DFT results

formula & symmetry & functional & result \\
\hline
monoclinic CaAu8Zn2 & C2/m & DFT-r2SCAN & shortest Au–Zn distance 2.66 Å; shortest Ca–Au distance 2.94 Å \\
tetragonal HgAlTe2 & I4/mcm & r2SCAN+rVV10 & shortest Al–Te distance 2.63 Å; shortest Hg–Te distance 3.16 Å \\
orthorhombic CaMg14Cu & Amm2 & DFT-r2SCAN & shortest Mg–Cu distance 2.84 Å; minimum Mg–Mg interatomic distance 2.99 Å; shortest Ca–Cu distance 3.15 Å \\
orthorhombic K2CuCdF6 & Cmmm & r2SCAN+U & shortest Cu–F distance 1.89 Å; shortest Cd–F distance 2.16 Å; shortest K–F distance 2.94 Å \\
monoclinic ScTi5Zn6 & C2/m & DFT-r2SCAN & shortest Ti–Zn distance 2.72 Å; shortest Sc–Zn distance 2.80 Å \\
tetragonal ordered Cs0.5K1.5S & P-4m2 & r2SCAN+rVV10 & shortest K–S distance 3.21 Å; shortest Cs–S distance 3.35 Å \\
orthorhombic LaAuAl & Imm2 & DFT-r2SCAN & shortest Au–Al distance 2.69 Å; shortest La–Al distance 3.17 Å; shortest La–Au distance 3.20 Å \\
tetragonal La2Cu4ZnGa3 & P-4m2 & DFT-r2SCAN & shortest Cu–Ga distance 2.43 Å; shortest Cu–Zn distance 2.48 Å; shortest La–Cu distance 3.23 Å \\
monoclinic Ti4NbCo & C2/m & DFT-r2SCAN & shortest Ti–Co distance 2.52 Å; shortest Ti–Nb distance 2.76 Å \\
tetragonal Ti8CoAg3 & P4/mmm & DFT-r2SCAN & shortest Ti–Co distance 2.58 Å; minimum Ti–Ti interatomic distance 2.79 Å; shortest Ti–Ag distance 2.91 Å \\
hexagonal Hf6CoSi2 & P-62m & DFT-r2SCAN & shortest Hf–Co distance 2.54 Å; shortest Hf–Si distance 2.84 Å \\
monoclinic KAmHfZrO6 & Cm & DFT-r2SCAN & shortest Zr–O distance 1.99 Å; shortest Hf–O distance 2.03 Å; shortest Am–O distance 2.33 Å; shortest K–O distance 2.71 Å \\
orthorhombic Sc6Ni5Ir & Cmmm & DFT-r2SCAN & shortest Sc–Ni distance 2.72 Å; shortest Sc–Ir distance 2.75 Å \\
RhPd5Pt4 & C2/m & DFT-r2SCAN & shortest Pd–Pt distance 2.74 Å; shortest Rh–Pd distance 2.74 Å; minimum Pd–Pd interatomic distance 2.75 Å; minimum Pt–Pt interatomic distance 2.75 Å \\
MnN2F4 & C2/m & r2SCAN+U+rVV10 & minimum N–N interatomic distance 1.09 Å; shortest Mn–F distance 1.74 Å \\
triclinic C20H20CoN2O8 & P-1 & r2SCAN+rVV10 & shortest H–O distance 0.98 Å; shortest H–C distance 1.08 Å; shortest C–O distance 1.24 Å; shortest N–C distance 1.34 Å; minimum C–C interatomic distance 1.38 Å; shortest Co–O distance 2.08 Å \\